{"compound": "rhombohedral Hf₂Si₃C₅", "space_group": "R3m", "method": "SCAN", "hole eff. mass (directional harmonic avg.) [m_e]": 0.500}
{"compound": "orthorhombic BaSrZr₂O₆", "space_group": "Cmcm", "system": "biaxial ε∥ = +1.6%, (001) plane", "method": "mBJ", "remark": "doubtful", "hole eff. mass (directional harmonic avg.) [m_e]": 3.889}
{"compound": "cubic Cs₄CdPb₃Br₁₂", "space_group": "Im3̄m", "system": "biaxial ε∥ = +2.4%, (001) plane", "method": "DFT (r2SCAN)", "remark": "doubtful", "hole eff. mass (directional harmonic avg.) [m_e]": 0.335}
{"compound": "MgZnNBr", "space_group": "R3m", "method": "r2SCAN+D3(BJ)", "remark": "doubtful", "hole eff. mass (directional harmonic avg.) [m_e]": 0.672}
{"compound": "monoclinic SnGeSiN₄", "space_group": "Pm", "method": "DFT (PBE)", "remark": "doubtful", "hole eff. mass (directional harmonic avg.) [m_e]": 1.872}
{"compound": "gahnite (zinc aluminate)", "system": "under biaxial strain of +2.4% in the (001) plane, other dimensions fixed", "method": "PBEsol+U", "hole eff. mass (directional harmonic avg.) [m_e]": 1.444}
{"compound": "tetragonal YInN₂", "space_group": "P4/nmm", "method": "DFT (PBEsol)", "hole eff. mass (directional harmonic avg.) [m_e]": 0.707}
{"compound": "SnGe2N4", "space_group": "Imma", "system": "+2% biaxial strain in the (001) plane", "method": "DFT (PBE)", "hole eff. mass (directional harmonic avg.) [m_e]": 0.717}
{"compound": "AlInN2", "space_group": "P-4m2", "system": "on the lattice of AlGaN2", "method": "PW91", "hole eff. mass (directional harmonic avg.) [m_e]": 0.459}
{"compound": "trigonal Ga₅BP₆", "space_group": "P3m1", "method": "DFT (PBEsol)", "hole eff. mass (directional harmonic avg.) [m_e]": 0.221}
{"compound": "rhombohedral NaLiNb₂O₆", "space_group": "R3", "system": "external pressure of 2 GPa", "method": "GLLB-SC", "hole eff. mass (directional harmonic avg.) [m_e]": 2.950}
{"compound": "In3V3N8", "space_group": "Pm", "system": "+3.6% biaxial strain in the (001) plane, other dimensions held", "method": "DFT (PBE)", "hole eff. mass (directional harmonic avg.) [m_e]": 1.712, "strain energy Es [meV atom⁻¹]": 30.63, "average in-plane stress (tensile positive) [GPa]": 8.651}